Computed values

| Formula | Space group | Method | Remark | Result |
|---|---|---|---|---|
| MgCdO2 | Cm | DFT (r2SCAN) | - | K/μ 3.63; speed of sound (longitudinal) 5.53 km s⁻¹; transverse sound velocity 2.48 km s⁻¹; average speed of sound 2.80 km s⁻¹; Θ_D 347 K; κ_L,min 1.0 W m⁻¹ K⁻¹ |
| TaW3Mo8 | Cmmm | DFT (r2SCAN) | - | Drude plasma frequency 7.07 eV; root mean square (RMS) electron velocity on the Fermi surface 8.11 ×10⁵ m/s; ρ_0λ product 8.35 ×10⁻¹⁶ Ω m²; ω_p,min 6.94 eV; max. plasma freq. 7.24 eV; resistivity × MFP along the best axis 7.68 ×10⁻¹⁶ Ω m² |
| CaRuIrC2 | I-4m2 | DFT (r2SCAN) | - | average interband ε₂ between 800 and 2500 nm 11 |
| ScTaAg | P4/nmm | DFT (r2SCAN) | - | total DOS at the Fermi energy calculated with SOC 0.58 per eV per atom |
| MgMn3(P2O7)2 | P21/c | r2SCAN+U | - | average electron effective mass 0.55 m₀ |
| Gd3(SeO3)4F | P63mc | DFT (r2SCAN) | - | shear modulus of elasticity 30.7 GPa; Young's modulus 77.1 GPa; ν 0.26; crystal density 5.06 g/cc; modulus of hydrostatic compression 53.0 GPa; universal anisotropy factor A_U 0.02 |
| SbPO2Cl6 | P21/c | r2SCAN+rVV10 shifted to the HSE06 gap | - | 589 nm refractive index for polarization 41° off the c-axis 1.74; principal refractive index at 589 nm (23° from a) 1.79; n_b(589 nm) 1.81 |
| BaPd2SnBi | P21/m | r2SCAN+rVV10 | - | Sn 5p orbital occupancy per atom 2.9; Sn 5p-band center vs. E_F (occupied states) -2.68 eV; Bi 6s orbital occupancy per atom 1.8; Bi 6s-band center vs. E_F (occupied states) -11.03 eV; Bi 6p orbital occupancy per atom 3.5; Bi 6p-band center vs. E_F (occupied states) -2.93 eV |
| BaInGaF6 | P3m1 | DFT (r2SCAN) | - | K/μ 2.34; speed of sound (longitudinal) 3.68 km s⁻¹; transverse sound velocity 1.92 km s⁻¹; average speed of sound 2.15 km s⁻¹; Θ_D 260 K; κ_L,min 0.69 W m⁻¹ K⁻¹ |
| HfZrAl2 | Amm2 | DFT (r2SCAN) | - | ħω_p (intraband, unscreened) 4.62 eV; unscreened plasma energy (minimum over polarisation directions) 3.40 eV; first (lowest) plasmon energy 16.65 eV; fraction of incident sunlight absorbed by an opaque specimen 47 %; visible transmittance T_vis at a film thickness of 10 nm 29 %; spectral width of the hyperbolic regime 0.00 eV |
| Mn6Si2B | P-62m | DFT (r2SCAN) | metallic, and in good metals electrons carry most of the heat | K/μ 1.29; speed of sound (longitudinal) 6.66 km s⁻¹; transverse sound velocity 4.11 km s⁻¹; average speed of sound 4.54 km s⁻¹; Θ_D 591 K; κ_L,min 1.6 W m⁻¹ K⁻¹ |
| NaCoRhF6 | P312 | r2SCAN+U | - | Co atomic magnetic moment μ(Co) 2.65 μB |